Calculated properties

HSE06 predicts that ZrIrZnIn (F-43m) (+2% [110] uniaxial strain, lateral dimensions fixed) (remark: without LO-TO splitting) has a top zone-centre optical mode of 196 1/cm.